Simulation summary

| Compound | Symmetry | Functional | Result |
|---|---|---|---|
| MoInBaF6 | P-3 | r2SCAN+U | field gradient Vzz (Ba) 6.66 ×10²¹ V/m²; field gradient's asymmetry (Ba) 0.00; quadrupole coupling size (Ba) 38.0 MHz; highest NQR line (Ba) 19.0 MHz; field gradient Vzz (Mo) 2.89 ×10²¹ V/m²; field gradient's asymmetry (Mo) 0.00 |
| CuSrAsF | P4/nmm | HSE06 | calculated band gap 0.00 eV |
| KAtF2 | R-3m | r2SCAN | distance to the next valence band 0.00 eV |
| BaScO5As | C2/c | HSE06 | calculated least direct gap 4.82 eV; calculated band gap with spin-orbit coupling 4.79 eV |
| ordered Ba0.5Ca0.5Si | Pmc21 | r2SCAN | reflectance (450 nm) 43 %; reflectance (550 nm) 36 %; reflectance (633 nm) 42 %; reflectance (650 nm) 42 % |
| Pt8PdCo2 | C2/m | r2SCAN | resistivity times mean free path along worst axis 13.5 ×10⁻¹⁶ Ω m²; spin polarisation of current 7 % |
| SnAg2CsCl8 | P-1 | r2SCAN+rVV10 | volume 28.0 Å³/atom |
| BeRaCl4 | Pnna | r2SCAN+rVV10 | mean Bader basin volume (Ra) 30.6 Å³; mean Bader basin volume (Be) 1.8 Å³; mean Bader basin volume (Cl) 32.7 Å³ |
| Al2ZnAu7 | I4/mmm | r2SCAN | bulk modulus 127 GPa |
| Sn6MgLa | P4/mmm | r2SCAN | mean Bader basin volume (La) 23.4 Å³; mean Bader basin volume (Mg) 8.0 Å³; mean Bader basin volume (Sn) 30.2 Å³ |
| SnHgBrCl | Pm | r2SCAN+rVV10 shifted to the HSE06 gap | refractive index at long wavelengths 2.64; electronic permittivity 6.95; refractive index at 589 nm 3.17; birefringence at long wavelengths 0.439; birefringence at 589 nm 0.989; onset of direct absorption at 1 per μm 2.03 eV |
| Ag4Mg2CaBa | R-3m | r2SCAN | volume 25.9 Å³/atom |
| Co3Ge7 | Im-3m | r2SCAN | permittivity at 633 nm (ε1) 20; permittivity at 633 nm (ε2) 32 |
| La2CaSb2 | P4/mbm | r2SCAN+rVV10 | nearest neighbours (La–Sb) 3.23 Å; nearest neighbours (Ca–Sb) 3.24 Å |
| GaCo2YC | Cmcm | r2SCAN | volume 13.7 Å³/atom |
| Ga3Pd4Ca2 | Cmce | r2SCAN | interband ε2 (3 eV) 8.8; interband ε2 (5 eV) 5.6 |